Formula, Case, Method, Remark, Nuclear quadrupole coupling constant C_Q of ⁷¹Ga [MHz], η (EFG)
glassy InGaZnO4, "Ga atom (with a share of the trapped electrons; neighbours O at 1.85, 1.88 and 1.90 Å; nearest metal In at 2.62 Å; 1.63 Å from the defect) at an O vacancy (charge 0; the missing O was bonded to 1 In, 1 Ga and 1 Zn; nearest metals In at 1.6 Å, Ga at 1.6 Å, Zn at 2.7 Å, Zn at 3.1 Å and Ga at 3.4 Å)", r2SCAN, "such values missed their lab check; a learned potential made the glass; the sign means little, as η is near 1", 13.2, 0.98